Calculated properties

formula; space group; functional; compression modulus [GPa]
hexagonal Mn2Si; P63/mmc; r2SCAN; 153
tetragonal SnZnLi2Te4; I-4; r2SCAN+rVV10; 29